{"formula": "Hg2BeSTe2", "sg": "No. 44", "xc": "RPBE+D3", "remark": "doubtful: it includes the strain energy of another functional's geometry", "formation energy [eV per atom]": -0.12}
{"formula": "EuGe2-type SrGe2", "xc": "PET-OMAD-S (machine-learned potential)", "lowest optical phonon at the zone centre (negative if imaginary) [cm⁻¹]": 120.7}
{"formula": "SnTiO2S2", "sg": "No. 65", "xc": "PBEsol", "volume [Å³ per atom]": 15.5}
{"formula": "α-LiAlO2", "sg": "No. 166", "case": "+0.8% uniaxial strain along [1-100]", "xc": "rigid-ion Morse (force field)", "energy relative to the unstrained cell [meV/atom]": 0.550, "uniaxial stress, positive in tension [GPa]": 2.767}